Computed values

Q: What does PBEsol+U give for Rh₅InS₈ in F-43m (remark: signs depend on the cell's orientation)?
A: The piezoelectric strain coefficient d14 is -3.4 pC/N.

Task: estimate the r²SCAN result for GaOF in P41212 (remark: signs depend on the cell's orientation).
Answer: piezoelectric strain coefficient d14 0.8 pC/N

Task: estimate the r²SCAN result for Ga₆La₄O₁₅ in Ima2 (remark: signs depend on the cell's orientation).
Answer: piezoelectric strain coefficient d15 25.8 pC/N, piezoelectric strain coefficient d24 1.4 pC/N, piezoelectric strain coefficient d31 0.5 pC/N, piezoelectric strain coefficient d32 -1.6 pC/N and piezoelectric strain coefficient d33 0.0 pC/N

Q: What does r²SCAN give for PdZnBi₂O₆ in R3 (remark: signs depend on the cell's orientation)?
A: The piezoelectric strain coefficient d11 is -13.8 pC/N, the piezoelectric strain coefficient d14 is -6.6 pC/N, the piezoelectric strain coefficient d15 is 83.5 pC/N, the piezoelectric strain coefficient d22 is 37.9 pC/N, the piezoelectric strain coefficient d31 is 1.9 pC/N and the piezoelectric strain coefficient d33 is 16.9 pC/N.

Q: What does r²SCAN+rVV10 and r²SCAN give for SrGe₃Se₄ in Pm (remark: signs depend on the cell's orientation)?
A: The piezoelectric strain coefficient d31 is 16.7 pC/N, the piezoelectric strain coefficient d32 is -7.3 pC/N, the piezoelectric strain coefficient d33 is -13.7 pC/N and the piezoelectric strain coefficient d35 is -4.2 pC/N.

Q: What does r²SCAN give for BiInO₃ (bismuth indate) in R3c (remark: signs depend on the cell's orientation)?
A: The piezoelectric strain coefficient d15 is 139 pC/N, the piezoelectric strain coefficient d22 is 68.4 pC/N, the piezoelectric strain coefficient d31 is 8.1 pC/N and the piezoelectric strain coefficient d33 is 11.8 pC/N.

Q: What does r²SCAN give for La₂SeSF₂ in P4mm (remark: signs depend on the cell's orientation)?
A: The piezoelectric strain coefficient d15 is 5.9 pC/N, the piezoelectric strain coefficient d31 is 3.1 pC/N and the piezoelectric strain coefficient d33 is -7.6 pC/N.

Task: estimate the r²SCAN+U and HSE06 result for VNb₄O₁₂ in P1 (remark: signs depend on the cell's orientation).
Answer: piezoelectric strain coefficient d31 3.2 pC/N, piezoelectric strain coefficient d32 7.9 pC/N, piezoelectric strain coefficient d33 -9.9 pC/N, piezoelectric strain coefficient d34 -23.7 pC/N, piezoelectric strain coefficient d35 4.1 pC/N and piezoelectric strain coefficient d36 -6.8 pC/N

Q: What does r²SCAN+rVV10 and r²SCAN give for ordered ZnTe₀.₅Se₀.₅ in Cm (remark: signs depend on the cell's orientation)?
A: The piezoelectric strain coefficient d31 is -0.1 pC/N, the piezoelectric strain coefficient d32 is 0.3 pC/N, the piezoelectric strain coefficient d33 is 0.0 pC/N and the piezoelectric strain coefficient d35 is 0.4 pC/N.

Q: What does r²SCAN+rVV10 and r²SCAN give for In₂S₃ (indium sulfide) in I4₁md (remark: signs depend on the cell's orientation)?
A: The piezoelectric strain coefficient d15 is -13.0 pC/N, the piezoelectric strain coefficient d31 is -4.4 pC/N and the piezoelectric strain coefficient d33 is 5.7 pC/N.

Q: What does r²SCAN+rVV10 and r²SCAN give for GaLaSe₂ in Pm (remark: signs depend on the cell's orientation)?
A: The piezoelectric strain coefficient d11 is 7.8 pC/N, the piezoelectric strain coefficient d12 is -10.0 pC/N, the piezoelectric strain coefficient d13 is 1.9 pC/N, the piezoelectric strain coefficient d15 is 0.9 pC/N, the piezoelectric strain coefficient d24 is -10.4 pC/N and the piezoelectric strain coefficient d26 is -5.5 pC/N.

Q: What does r²SCAN+U and HSE06 give for V₂CrScO₆ in P1 (remark: signs depend on the cell's orientation)?
A: The piezoelectric strain coefficient d31 is 0.3 pC/N, the piezoelectric strain coefficient d32 is 0.3 pC/N, the piezoelectric strain coefficient d33 is -1.4 pC/N, the piezoelectric strain coefficient d34 is -0.3 pC/N, the piezoelectric strain coefficient d35 is -1.8 pC/N and the piezoelectric strain coefficient d36 is 0.4 pC/N.